Simulation summary

Within r2SCAN, Ca2IrCuGa (Imm2) is found to have an ε<sub>2</sub>^inter(0.5 eV) of 70, an ε<sub>2</sub>^inter(0.75 eV) of 34, an ε<sub>2</sub>^inter(1 eV) of 23, an ε<sub>2</sub>^inter(1.25 eV) of 16, an ε<sub>2</sub>^inter(1.5 eV) of 9.6 and an ε<sub>2</sub>^inter(2 eV) of 11.
Ba<sub>2</sub>SrSn<sub>2</sub>O<sub>7</sub> (#139) was studied in r2SCAN shifted to the HSE06 gap, where its long-wavelength index of refraction equals 1.93, its ε<sub>∞</sub> equals 3.73, its real part of the complex refractive index at 589 nm equals 1.97, its long-wavelength refractive-index anisotropy equals 0.021, its 589 nm birefringence equals 0.023 and its Abbe no. equals 36.
Within r2SCAN, Ti<sub>5</sub>Ir<sub>6</sub>Cu (#71) is found to have an absorptive part ε<sub>2</sub> of the interband dielectric function averaged from 800 to 2500 nm of 23.
C<sub>18</sub>H<sub>30</sub>N<sub>4</sub>S<sub>2</sub> (#2) was studied in r2SCAN+rVV10, where its hole effective mass along a direction 6° from [1−10] equals 1.7 m_e and its hole effective mass along a direction 17° from [110] equals 17 m_e.
RhCu<sub>2</sub>Au (#139) was studied in r2SCAN, where its Cu–Au nearest-neighbor distance equals 2.63 angstrom and its Rh–Cu nearest-neighbor distance equals 2.63 angstrom.
Within r2SCAN, La5Au3 (P63/mcm) is found to have a density of states at the Fermi level of 0.96 per eV per atom.
Within r2SCAN+rVV10 shifted to the HSE06 gap, Sr<sub>2</sub>CaP<sub>2</sub> (#36) is found to have a long-wavelength index of refraction of 2.54, an ε<sub>∞</sub> of 6.45, a real part of the complex refractive index at 589 nm of 2.94, a long-wavelength refractive-index anisotropy of 0.035, a 589 nm birefringence of 0.184 and an energy at which direct absorption first reaches 1 per micrometre of 2.14 eV.
Within HSE06, C<sub>17</sub>H<sub>19</sub>ClN<sub>2</sub>S (#7) is found to have a calculated band gap of 5.09 eV.
Within r2SCAN, copper(II) selenide (#216) is found to have an orbital-resolved DOS at E<sub>F</sub> for Cu 3d (eV⁻¹ per Cu atom) of 0.56 and an orbital-resolved DOS at E<sub>F</sub> for Se 4p (eV⁻¹ per Se atom) of 0.99.
Within r2SCAN, Ir<sub>2</sub>Ga (#36) is found to have an ω<sub>p</sub> of 4.14 eV, a r.m.s. Fermi speed of 3.33 ×10⁵ m/s, a λ × ρ<sub>0</sub> of 12.2 ×10⁻¹⁶ Ω m², a minimum unscreened plasma frequency of 3.20 eV, an ω<sub>p</sub>,max of 5.50 eV and a ρλ along the most favorable axis of 8.19 ×10⁻¹⁶ Ω m².
Within r2SCAN+rVV10, C<sub>30</sub>H<sub>22</sub>N<sub>8</sub>O<sub>2</sub> (#2) is found to have a second-order elastic constant C<sub>44</sub> of 10.0 GPa, a second-order elastic constant C<sub>55</sub> of 8.0 GPa, a second-order elastic constant C<sub>66</sub> of 9.6 GPa, a second-order elastic constant C<sub>14</sub> of 1.0 GPa, a second-order elastic constant C<sub>15</sub> of -1.6 GPa and a second-order elastic constant C<sub>16</sub> of 5.6 GPa.
La<sub>2</sub>Rh<sub>3</sub>PtAs<sub>4</sub> (#115) was studied in r2SCAN, where its density of states at the Fermi level equals 0.57 per eV per atom.
Within r2SCAN, ScHf<sub>2</sub>Zr<sub>3</sub>N<sub>6</sub> (#12) is found to have a CIE L* of 95, a CIE a* of -5, a CIE 1976 b* coordinate of 16 and a chroma C* of 16.
LaRu<sub>2</sub>Zn<sub>3</sub> (#191) was studied in r2SCAN, where its Ru–Zn nearest-neighbor distance equals 2.62 angstrom and its La–Ru nearest-neighbor distance equals 3.04 angstrom.
Within r2SCAN, Ir-193 Moessbauer spectrometry of La<sub>3</sub>Ir<sub>3</sub>Zn<sub>2</sub> (#63) is found to have a site-averaged isomer shift δ<sub>IS</sub> (rel. to Ir metal) of 1.78 mm/s.
Rb<sub>3</sub>Na<sub>2</sub>Cl<sub>3</sub>F<sub>2</sub> (#139) was studied in r2SCAN+rVV10, where its distance to the convex hull equals 84 meV atom⁻¹, its cohesive energy of the solid equals 3.52 eV per atom and its density equals 2.90 g/cm3.
Hf<sub>3</sub>CoAl<sub>3</sub>Si<sub>2</sub> (#189) was studied in r2SCAN, where its ω<sub>p</sub> equals 3.09 eV, its r.m.s. Fermi speed equals 3.66 ×10⁵ m/s, its λ × ρ<sub>0</sub> equals 21.2 ×10⁻¹⁶ Ω m², its minimum unscreened plasma frequency equals 2.78 eV, its ω<sub>p</sub>,max equals 3.24 eV and its ρλ along the most favorable axis equals 20.5 ×10⁻¹⁶ Ω m².
Within r2SCAN+rVV10, K<sub>2</sub>MgSnBr<sub>6</sub> (#14) is found to have an electron occupation of the 3p subshell per potassium atom of 6.0, an occupied K 3p band centre relative to the VBM of -12.56 eV, an electron occupation of the 5s subshell per tin atom of 1.9, an occupied Sn 5s band centre relative to the VBM of -4.75 eV, an electron occupation of the 5p subshell per tin atom of 1.4 and an electron occupation of the 4p subshell per bromine atom of 5.6.
Within r2SCAN, Ni<sub>5</sub>CuGe<sub>2</sub> (#55) is found to have an ε<sub>2</sub>^inter(0.5 eV) of 17, an ε<sub>2</sub>^inter(0.75 eV) of 31, an ε<sub>2</sub>^inter(1 eV) of 64, an ε<sub>2</sub>^inter(1.25 eV) of 67, an ε<sub>2</sub>^inter(1.5 eV) of 45 and an ε<sub>2</sub>^inter(2 eV) of 20.
Within r2SCAN+rVV10, CsCuHfTe<sub>3</sub> (#11) is found to have an electron occupation of the 5p subshell per cesium atom of 6.0, an occupied Cs 5p band centre relative to the VBM of -9.53 eV, an electron occupation of the 3d subshell per copper atom of 9.8, an occupied Cu 3d band centre relative to the VBM of -2.70 eV, an electron occupation of the 5d subshell per hafnium atom of 2.8 and an electron occupation of the 5s subshell per tellurium atom of 1.8.
Within r2SCAN, Mg<sub>3</sub>ZnBi (#11) is found to have a density of states at the Fermi level of 0.27 per eV per atom.
HgB2F6 (C2/c) was studied in r2SCAN+rVV10, where its ΔE(VB1–VB2) equals 2.12 eV.
Within r2SCAN, orthorhombic molybdenum nickel boride is found to have a formation energy from the elements of -0.50 eV per atom.
Sc3WMn8 (P1) was studied in r2SCAN, where its density of states at the Fermi level equals 0.77 per eV per atom.